## F + Sc system (two neutral atoms in free space), lowest electronic state found, spin-unrestricted
scalar-relativistic Hartree-Fock results
remark: unlike r2SCAN's
net number of unpaired spins (0.35 Å apart): 2
net number of unpaired spins (0.6 Å apart): 4
net number of unpaired spins (1 Å apart): 0.00

## Li + Ba system (two neutral atoms in free space), lowest electronic state found, spin-unrestricted
scalar-relativistic r2SCAN results
net number of unpaired spins (0.35 Å apart): 3
net number of unpaired spins (0.4 Å apart): 3
net number of unpaired spins (0.45 Å apart): 1
net number of unpaired spins (0.5 Å apart): 3
net number of unpaired spins (0.6 Å apart): 3
net number of unpaired spins (0.7 Å apart): 3

## N + Al system (two neutral atoms in free space), lowest electronic state found, spin-unrestricted
scalar-relativistic r2SCAN results
net number of unpaired spins (0.35 Å apart): 0.00
net number of unpaired spins (0.4 Å apart): 0.00
net number of unpaired spins (0.45 Å apart): 0.00
net number of unpaired spins (0.5 Å apart): 0.00
net number of unpaired spins (0.6 Å apart): 0.00
net number of unpaired spins (0.7 Å apart): 0.00

## an isolated pair of neutral Te and Ba atoms, lowest electronic state found, spin-unrestricted
scalar-relativistic r2SCAN results
net number of unpaired spins (1.6 Å apart): 2
net number of unpaired spins (1.8 Å apart): 2
net number of unpaired spins (2 Å apart): 0.00
net number of unpaired spins (2.2 Å apart): 0.00
net number of unpaired spins (2.4 Å apart): 0.00
net number of unpaired spins (2.6 Å apart): 0.00

## an isolated pair of neutral Li and Re atoms, lowest electronic state found, spin-unrestricted
scalar-relativistic LDA results
remark: unlike r2SCAN's
net number of unpaired spins (0.9 Å apart): 2
net number of unpaired spins (1 Å apart): 2

## Li + Pt system (two neutral atoms in free space), lowest electronic state found, spin-unrestricted
scalar-relativistic r2SCAN results
net number of unpaired spins (0.4 Å apart): 1
net number of unpaired spins (0.45 Å apart): 1
net number of unpaired spins (0.5 Å apart): 1
net number of unpaired spins (0.6 Å apart): 1
net number of unpaired spins (0.7 Å apart): 1
net number of unpaired spins (0.8 Å apart): 1

## Rh + Bi system (two neutral atoms in free space), lowest electronic state found, spin-unrestricted
scalar-relativistic LDA results
remark: unlike r2SCAN's
net number of unpaired spins (0.5 Å apart): 0.00
net number of unpaired spins (1.5 Å apart): 0.00
net number of unpaired spins (2.4 Å apart): 0.00

## an isolated pair of neutral Y and Zr atoms, lowest electronic state found, spin-unrestricted
scalar-relativistic r2SCAN results
remark: spin-contaminated, so the true ground state's may differ
net number of unpaired spins (2.4 Å apart): 5

## Sr + Bi system (two neutral atoms in free space), lowest electronic state found, spin-unrestricted
scalar-relativistic r2SCAN results
net number of unpaired spins (0.35 Å apart): 1
net number of unpaired spins (0.4 Å apart): 3
net number of unpaired spins (0.45 Å apart): 5
net number of unpaired spins (0.6 Å apart): 3
net number of unpaired spins (0.7 Å apart): 1
net number of unpaired spins (0.8 Å apart): 1

## Mg + Cd system (two neutral atoms in free space), lowest electronic state found, spin-unrestricted
scalar-relativistic r2SCAN results
net number of unpaired spins (2 Å apart): 0.00
net number of unpaired spins (2.2 Å apart): 0.00
net number of unpaired spins (2.4 Å apart): 0.00
net number of unpaired spins (2.6 Å apart): 0.00
net number of unpaired spins (2.8 Å apart): 0.00
net number of unpaired spins (3 Å apart): 0.00

## He + Si system (two neutral atoms in free space), lowest electronic state found, spin-unrestricted
scalar-relativistic r2SCAN results
net number of unpaired spins (0.6 Å apart): 2
net number of unpaired spins (0.7 Å apart): 2
net number of unpaired spins (0.8 Å apart): 2
net number of unpaired spins (0.9 Å apart): 2
net number of unpaired spins (1 Å apart): 2
net number of unpaired spins (1.1 Å apart): 2

## S + Ca system (two neutral atoms in free space), lowest electronic state found, spin-unrestricted
scalar-relativistic Hartree-Fock results
remark: unlike r2SCAN's
net number of unpaired spins (0.2 Å apart): 4
net number of unpaired spins (0.25 Å apart): 4
net number of unpaired spins (0.7 Å apart): 6
net number of unpaired spins (0.8 Å apart): 6
net number of unpaired spins (1.5 Å apart): 2

## Se + Os system (two neutral atoms in free space), lowest electronic state found, spin-unrestricted
scalar-relativistic MP2 results
remark: unlike r2SCAN's
net number of unpaired spins (1.8 Å apart): 0.00

## Se + Ta system (two neutral atoms in free space), lowest electronic state found, spin-unrestricted
scalar-relativistic CCSD(T) results
remark: unlike r2SCAN's
net number of unpaired spins (1.4 Å apart): 1

## Ti + Ga system (two neutral atoms in free space), lowest electronic state found, spin-unrestricted
scalar-relativistic r2SCAN results
net number of unpaired spins (2 Å apart): 5
net number of unpaired spins (2.2 Å apart): 5

## an isolated pair of neutral Cd and Hg atoms, lowest electronic state found, spin-unrestricted
scalar-relativistic r2SCAN results
net number of unpaired spins (0.4 Å apart): 0.00
net number of unpaired spins (0.45 Å apart): 0.00
net number of unpaired spins (0.5 Å apart): 2
net number of unpaired spins (0.6 Å apart): 2
net number of unpaired spins (0.7 Å apart): 2
net number of unpaired spins (0.8 Å apart): 2

## an isolated pair of neutral Cr and Rh atoms, lowest electronic state found, spin-unrestricted
scalar-relativistic r2SCAN results
remark: spin-contaminated, so the true ground state's may differ
net number of unpaired spins (1.8 Å apart): 3
net number of unpaired spins (2 Å apart): 3

## Zn + Pb system (two neutral atoms in free space), lowest electronic state found, spin-unrestricted
scalar-relativistic r2SCAN results
remark: spin-contaminated, so the true ground state's may differ
net number of unpaired spins (0.35 Å apart): 2
net number of unpaired spins (0.4 Å apart): 2

## Na + Sr system (two neutral atoms in free space), lowest electronic state found, spin-unrestricted
scalar-relativistic PBE0 results
remark: unlike r2SCAN's
net number of unpaired spins (0.8 Å apart): 1

## free pair of neutral neon atoms, lowest electronic state found, spin-unrestricted
scalar-relativistic r2SCAN results
net number of unpaired spins (0.4 Å apart): 2
net number of unpaired spins (0.45 Å apart): 0.00
net number of unpaired spins (0.5 Å apart): 0.00
net number of unpaired spins (0.6 Å apart): 0.00
net number of unpaired spins (0.7 Å apart): 0.00
net number of unpaired spins (0.8 Å apart): 0.00

## Cr + Hf system (two neutral atoms in free space), lowest electronic state found, spin-unrestricted
scalar-relativistic Hartree-Fock results
remark: unlike r2SCAN's
net number of unpaired spins (0.35 Å apart): 0.00
net number of unpaired spins (1.3 Å apart): 2
net number of unpaired spins (1.4 Å apart): 2
net number of unpaired spins (1.5 Å apart): 4
net number of unpaired spins (1.6 Å apart): 4
net number of unpaired spins (1.8 Å apart): 4

## He + In system (two neutral atoms in free space), lowest electronic state found, spin-unrestricted
scalar-relativistic r2SCAN results
net number of unpaired spins (0.3 Å apart): 3
net number of unpaired spins (0.35 Å apart): 3
net number of unpaired spins (0.4 Å apart): 3
net number of unpaired spins (0.45 Å apart): 3
net number of unpaired spins (0.5 Å apart): 3
net number of unpaired spins (0.6 Å apart): 3

## Ag + W system (two neutral atoms in free space), lowest electronic state found, spin-unrestricted
scalar-relativistic Hartree-Fock results
remark: unlike r2SCAN's
net number of unpaired spins (0.4 Å apart): 3
net number of unpaired spins (0.7 Å apart): 5
net number of unpaired spins (0.8 Å apart): 5
net number of unpaired spins (0.9 Å apart): 5
net number of unpaired spins (1 Å apart): 5
net number of unpaired spins (1.1 Å apart): 5

## O + Mg system (two neutral atoms in free space), lowest electronic state found, spin-unrestricted
scalar-relativistic r2SCAN results
net number of unpaired spins (0.07 Å apart): 2
net number of unpaired spins (0.1 Å apart): 2
net number of unpaired spins (0.15 Å apart): 0.00
net number of unpaired spins (0.2 Å apart): 0.00
net number of unpaired spins (0.25 Å apart): 0.00
net number of unpaired spins (0.3 Å apart): 0.00